{"compound": "SnSi2O6", "space_group": "C2", "method": "DFT (PBE)", "heat of formation [eV per atom]": -2.30}